Calculated properties

1. bare Mo(110), inhibitor layer of benzenethiol (bound by PhSH → C6H5S* + ½ H2), 1.54 nm² cell: optB88-vdW//r2SCAN+rVV10 (remark: r2SCAN+rVV10 missed its lab check on layers' densities and losses) reaction energy per molecule for raising the grafting density from 0 to 0.7 nm⁻² -4.33 eV
2. bare (100) face of TiN, inhibitor layer of acetone (bound by acetone → C3H5O* + ½ H2), 1.78 nm² of surface per supercell: optB88-vdW//r2SCAN+rVV10 (remark: r2SCAN+rVV10 missed its lab check on layers' densities and losses) reaction energy per molecule for raising the grafting density from 0 to 0.6 nm⁻² -1.26 eV
3. a-HfO2 with an OH site density of 6.7 sites/nm², inhibitor layer of benzoic acid (bound by PhCOOH + OH* → C7H5O2* + H2O), 1.19 nm² of surface per supercell: r2SCAN+rVV10 (remark: this method missed its lab check on layers' densities and losses; one patch of a glass that a learned potential made) reaction energy per molecule for raising the grafting density from 0 to 0.8 nm⁻² -0.76 eV
4. clean (0001) surface of ruthenium, inhibitor layer of benzenethiol (bound by PhSH → C6H5S* + ½ H2), 1.57 nm² of surface per supercell: optB88-vdW//r2SCAN+rVV10 (remark: r2SCAN+rVV10 missed its lab check on layers' densities and losses) reaction energy per molecule for raising the grafting density from 0 to 0.6 nm⁻² -3.81 eV